Q: What does r2SCAN+rVV10 give for Sn2GeS3 (Pnma)?
A: The volume is 23.4 Å³ per atom.